compound  space group  theory  electronic permittivity
SiPN3  P2_1, no. 4  DFT-r2SCAN  3.95